Calculated properties

DFT (PBEsol) predicts that Hf substituting for Nb in fergusonite YNbO4 in C2/c (1 in 4) (remark: doubtful: the moment doesn't fit the electron count, so bands are partly filled on this k-mesh) has a net spin moment of the cell of 0.889 μB and a largest spin moment on one atom of 0.177 μB.
GW (G0W0@r2SCAN) predicts that Cr1 Ga1 Mg1 S4 in Imma has a theoretical widest gap near the Fermi level of 1.824 eV and a theoretical gap between filled and empty levels of 1.824 eV.
DFT-LDA gives the (10-11) surface of SnBr2 in P63/m (8.1 Å film) (remark: doubtful: it includes the strain energy of another functional's geometry) a surface energy of 0.22 J/m².
HSE06 hybrid DFT gives Al1 Au1 C2 Nb4(11-20) surface in P-6m2 (7.8 Å thick film) a theoretical band gap of 0.00 eV.
rVV10 gives Nb substituting for Zr (next to 6 Se) in Zr2TiS2Se4 in P3m1 (1 in 8) a substitution energy of 1.62 eV.
PBEsol+SOC gives Fe3 La2(10-10) surface in P-3m1 (3.5 Å thick film) a density of states within about 0.2 eV of the Fermi level of 0.737 states/eV per atom, a largest spin moment on one atom of 2.216 μB and a largest orbital moment on one atom, in size of 0.062 μB.
HSE06 hybrid DFT gives Sc substituting for Al (6-fold site) in θ-Al2O3 in C2/m (1 in 24) a theoretical widest gap near the Fermi level of 6.559 eV and a theoretical gap between filled and empty levels of 6.559 eV. When undoped Al2O3 (θ, C2/m) is measured, the band gap is 7.4 eV.
r2SCAN0 predicts that V2Pt2S3Se5 in Cm has a theoretical widest gap near the Fermi level of 1.053 eV, a theoretical gap between filled and empty levels of 1.053 eV and a largest spin moment on one atom of 1.322 μB.
DFT (PBEsol) gives the (100) surface of CrRu3 in Pmmn (8.4 Å film) a density of states within about 0.2 eV of the Fermi level of 1.115 states/eV per atom.
PET-MAD-S 1.6 (machine-learned potential) gives Al1 Mg1 Si3 Sr1 in P3m1 a volume of 20.2 Å³ per atom.
r2SCAN+SOC predicts that As substituting for Ge in PtNi3GeSi3 in R3 (1 in 4) (remark: doubtful: the average over energy may be far from the value at the Fermi level itself, and can even change the other way) has a density of states within about 0.4 eV of the Fermi level of 0.370 states/eV per atom.
r2SCAN meta-GGA gives P substituting for N in Hf3AuN in R-3m (1 in 7) a lattice constant a of 6.271 Å, a lattice constant c of 7.680 Å, a mean distance from the doped site to its 6 nearest neighbours of 2.357 Å and a change in volume per atom of 3.397 %.
DFT (PBEsol) gives Mn1 O5 Se2(001) surface in C2/c (5.1 Å thick film) an electron affinity of 3.27 eV.
HISS predicts that the (010) surface of Li3Tl2Br5 in C2/m (4.2 Å film) has a theoretical smallest direct gap of 5.263 eV.
DFT (PBEsol) gives CuPt-ordered GaP0.5As0.5(11-20) surface (5.9 Å thick film) an electron affinity of 4.97 eV.
LDA+U gives a sheet of Li2UBr6 in P-31c (2 layers) (remark: not the ground state) a largest spin moment on one atom of 1.937 μB.
optPBE-vdW gives a free-standing 2D crystal of Pt1 Se6 Sn2 in C2/m (2 layers thick) a theoretical smallest direct gap of 0.976 eV.
PET-OMAD-S (machine-learned potential) gives a neutral Ir vacancy in ZrIr2Pt in P4/mmm (32-atom cell, from the pure elements) a formation energy of 1.96 eV.
DFT (PBEsol) predicts that Hf replacing Zr (Hf_Zr) (15-fold site) in Ir1 N1 Zr3 in Cmcm (1 in every 18 substituted) has a density of states within about 0.4 eV of the Fermi level of 0.613 states/eV per atom.
HSE06+D3(BJ) predicts that W2S2TeSe in Imm2 has a theoretical band gap of 0.58 eV.
HSE06 hybrid DFT gives Au3 Co2 Ti3(10-10) surface in P-62m (11.8 Å thick film) a density of states within about 0.2 eV of the Fermi level of 0.553 states/eV per atom.
HISS gives Cd2 Mg1 O3(010) surface in Cc (15.6 Å thick film) an electron affinity of 3.97 eV.
r2SCAN+SOC predicts that In substituting for Sn (site 3 of 3) in NbSn3S7Se in P3m1 (1 in 9) (remark: doubtful: it includes the strain energy of another functional's geometry) has a substitution energy of 0.54 eV.
HSE06 hybrid DFT predicts that Mo substituting for V in corundum-type V2O3 in R-3c (1 in 16) (remark: doubtful) has a net spin moment of the cell of 27 μB and a largest spin moment on one atom of 2.132 μB.
DFT-LDA predicts that Ir4 Ni1 Ru4(110) surface in I4/mmm (11.3 Å thick film) (remark: doubtful: it includes the strain energy of another functional's geometry) has a surface energy of 4.06 J/m².
HSE06 hybrid DFT predicts that body-centered cubic Ta has a density of states within about 0.2 eV of the Fermi level of 1.025 states/eV per atom and a mean Fermi velocity of 7.472 10⁵ m/s.
DFT (PBEsol) predicts that Ag replacing Ir (Ag_Ir) (site 2 of 3) in B4 Ir5 La2 in Fmmm (1 in every 15 substituted) has a density of states within about 0.4 eV of the Fermi level of 0.359 states/eV per atom.
DFT (PBEsol) predicts that Cu2HgSiTeS3 in Cm has an energy of mixing from Cu2HgSiTe4 and Cu2HgSiS4 in the I-42m structure of 29.50 meV/atom.
DSH gives the neutral O vacancy (V_O) (3-fold site) in C1 O3 Sr1 in Imm2 (supercell size: 30 atoms) a theoretical widest gap near the Fermi level of 6.972 eV and a theoretical gap between filled and empty levels of 6.972 eV.
r2SCAN+SOC predicts that Al3 C3 Hf4 Nb2 in C2/c (remark: doubtful: it includes the strain energy of another functional's geometry) has a formation energy of -0.76 eV per atom.
rev-vdW-DF2 predicts that Se2 Te2 Ti1 Zr1 in P2/m has a theoretical band gap of 0.00 eV.
HSE12 gives As1 Ni1 P1 Zr2(11-20) surface in P63/mmc (7.6 Å thick film) (remark: doubtful: it includes the strain energy of another functional's geometry) a surface energy of 1.93 J/m².